Computed values

Within an independent-particle absorption spectrum (r2SCAN, shifted to HSE06's gap), K₂S₂O₇ (C2/m, no. 12) is found to have a high-frequency dielectric constant ε∞ in the independent-particle approximation of 2.24, an Abbe no. of 77.1, a variation of the optical absorption onset with polarisation of 0.17 eV and a calculated absorption onset relative to the band gap of 0.56 eV. MoO₂Br₂ (Cc, no. 9) was studied in r2SCAN+rVV10 with independent particles and HSE06's gap, where its high-frequency dielectric constant ε∞ in the independent-particle approximation equals 6.22, its variation of the optical absorption onset with polarisation equals 0.20 eV, its maximum theoretical power conversion efficiency (PCE) of a solar absorber layer 500 nm thick equals 15.8 % and its linear absorption coefficient at a wavelength of 589 nm equals 0.00 per μm. Within r2SCAN+rVV10 with independent particles and r2SCAN+rVV10's gap, HfSnTe₄ (Pmn2₁, no. 31) is found to have a high-frequency dielectric constant ε∞ in the independent-particle approximation of 12.70 and a variation of the optical absorption onset with polarisation of 0.14 eV. SnSbSF₃ (Pm, no. 6) was studied in r2SCAN with independent particles and HSE06's gap, where its high-frequency dielectric constant ε∞ in the independent-particle approximation equals 4.29, its Abbe no. equals 12.7, its variation of the optical absorption onset with polarisation equals 0.34 eV, its maximum theoretical power conversion efficiency (PCE) of a solar absorber layer 500 nm thick equals 2.4 % and its linear absorption coefficient at a wavelength of 589 nm equals 0.00 per μm. Ag₅Hg₄P₈Cl₅ (C2/m, no. 12) was studied in r2SCAN+rVV10 with independent particles and HSE06's gap, where its high-frequency dielectric constant ε∞ in the independent-particle approximation equals 7.28, its variation of the optical absorption onset with polarisation equals 0.30 eV, its maximum theoretical power conversion efficiency (PCE) of a solar absorber layer 500 nm thick equals 9.7 % and its linear absorption coefficient at a wavelength of 589 nm equals 0.00 per μm. Within r2SCAN+rVV10 with independent particles and r2SCAN+rVV10's gap, SnSbBr (P3m1, no. 156) is found to have a high-frequency dielectric constant ε∞ in the independent-particle approximation of 9.46 and a variation of the optical absorption onset with polarisation of 0.35 eV. Within r2SCAN+rVV10 with independent particles and HSE06's gap, SiCN (Pbcn) is found to have a high-frequency dielectric constant ε∞ in the independent-particle approximation of 5.39, a variation of the optical absorption onset with polarisation of 0.15 eV, a maximum theoretical power conversion efficiency (PCE) of a solar absorber layer 500 nm thick of 25.0 % and a linear absorption coefficient at a wavelength of 589 nm of 37.50 per μm. NbSbO₄ (Pnna, no. 52) was studied in r2SCAN with independent particles and HSE06's gap, where its high-frequency dielectric constant ε∞ in the independent-particle approximation equals 5.26, its Abbe no. equals 18.0, its variation of the optical absorption onset with polarisation equals 0.08 eV and its linear absorption coefficient at a wavelength of 589 nm equals 0.00 per μm. Within r2SCAN+rVV10 with independent particles and r2SCAN+rVV10's gap, Ag2GeBr6 (C2/m) is found to have a high-frequency dielectric constant ε∞ in the independent-particle approximation of 5.24 and a variation of the optical absorption onset with polarisation of 0.19 eV. Tl₂Te₃ (C2/c, no. 15) (gap: own, wavelength: 589, thickness: 500) was studied in r2SCAN+rVV10 with independent particles and r2SCAN+rVV10's gap, where its high-frequency dielectric constant ε∞ in the independent-particle approximation equals 18.94. Within r2SCAN+rVV10 with independent particles and HSE06's gap, K₂Na₂BaP₂ (R3̄m, no. 166) is found to have a high-frequency dielectric constant ε∞ in the independent-particle approximation of 6.63, a variation of the optical absorption onset with polarisation of 0.01 eV and a linear absorption coefficient at a wavelength of 589 nm of 7.89 per μm. Sn2TeSe (P21/m) (gap: G0W0, wavelength: 1064, thickness: 500) was studied in r2SCAN with independent particles and G0W0's gap, where its high-frequency dielectric constant ε∞ in the independent-particle approximation equals 25.92.